PET-OMat-S (machine-learned potential) run on YMn2Si2 in I4/mmm, (100) surface, 3.8 Å film finished: γ_surf = 1.9 J/m^2
MACE-MPA-0 (machine-learned potential) run on ordered Cd0.5Hg0.5S (10-10) in R-3m, 5.9 Å slab finished: γ_surf = 0.2 J/m^2